Computed values

* LiO$_{4}$I (space group I4$_{1}$/a), ultrathin sheet, 2-layer slab: MACE-MPA-0+D3(BJ) (machine-learned potential) cleaving energy 0.30 J/m2
* InSbSe3 (space group R3m), sheet, 2 layers: PBE+D4 cleaving energy 0.41 J/m2
* Sb2Se2Te (space group R-3m), sheet, 2 layers: r2SCAN+D4 cleaving energy 0.27 J/m2
* alpha-SnO (space group P4/nmm), ultrathin sheet, 1 layer thick: PBE+D3(BJ) cleaving energy 0.55 J/m2
* ordered Mg$_{0.5}$Cd$_{0.5}$Cl$_{2}$ (space group P2/c), ultrathin sheet, 2-layer slab: MACE-MPA-0+D3(BJ) (machine-learned potential) cleaving energy 0.22 J/m2
* PdSeO$_{3}$ (space group P2$_{1}$/m), ultrathin sheet, 1 layer thick: SevenNet-0 (machine-learned potential) (remark: doubtful: it includes the strain energy of another functional's geometry) cleaving energy 0.12 J/m2
* ordered In$_{0.5}$Ga$_{0.5}$S$_{0.5}$Se$_{0.5}$ (space group R3m), ultrathin sheet, 3-layer slab: PBE+D3(BJ) cleaving energy 0.33 J/m2
* Re$_{3}$S$_{4}$Cl (space group P$\bar{1}$), ultrathin sheet, 1 layer thick: PBE+D3(BJ) cleaving energy 0.39 J/m2
* SbNbN$_{2}$Cl$_{2}$ (space group R3m), ultrathin sheet, 1 layer thick: SevenNet-0+D3(BJ) (machine-learned potential) cleaving energy 0.32 J/m2
* 2H-SnS$_{2}$ (space group P$\bar{3}$m1), ultrathin sheet, 1 layer thick: PBE+D3(BJ) cleaving energy 0.32 J/m2
* Cd2In2O5 (space group P-3m1), sheet, 2 layers: PBE+D3(BJ) cleaving energy 0.39 J/m2
* MoReS4 (space group Pm), sheet, 3 layers: PBE+D3(BJ) cleaving energy 0.60 J/m2
* Zn$_{2}$PBr (space group P3m1), ultrathin sheet, 1 layer thick: PET-MAD-S 1.6+D3(BJ) (machine-learned potential) cleaving energy 0.31 J/m2
* ordered Sb$_{2}$Se$_{1.5}$Te$_{1.5}$ (space group C2/m), ultrathin sheet, 1 layer thick: PET-OMat-S+D3(BJ) (machine-learned potential) cleaving energy 0.38 J/m2
* CdI2-type HfSe$_{2}$, ultrathin sheet, 5-layer slab: PET-MAD-S 1.6+D3(BJ) (machine-learned potential) cleaving energy 0.34 J/m2
* TiSeTe (space group P3m1), ultrathin sheet, 5-layer slab: PBE+D3(BJ) cleaving energy 0.60 J/m2